With r²SCAN, we obtain for Ti2PtAuAl2 (P-6m2) a T_C of 65 K, a mean-field estimate of the ordering temperature of 221 K, a Θ_CW of 221 K, a spin-wave stiffness coefficient of 115 meV Å² and an exchange stiffness of 0.84 pJ/m.
Calculations on Li5MnI8 (Cmmm) with r²SCAN yield a T_C of 27 K, a mean-field estimate of the ordering temperature of 36 K, a Θ_CW of 36 K and a total magnon bandwidth W_mag of 8.3 meV.